{"compound": "rutile SnO2", "space_group": "P4_2/mnm, tetragonal", "measured": "a = 4.737, c = 3.186 Å (tetragonal)", "method": "DFT-PBEsol", "lattice constant a [Å]": 4.771, "lattice constant c [Å]": 3.213}
{"compound": "CuPt-ordered In2AsSb", "system": "Sn_{Sb} defect, 1 in every 7 substituted", "method": "MACE-MPA-0 (machine-learned potential)", "substitution energy [eV]": 0.41}
{"compound": "MgY2GeSb", "space_group": "Pmc2_1, orthorhombic", "method": "DFT-PBEsol", "formation energy [eV/atom]": -0.82}
{"compound": "GeSi3", "space_group": "Fmm2", "system": "(100) surface, 11.7 Å film, hydrogen-capped", "method": "DFT-PBEsol", "ionization energy [eV]": 4.50}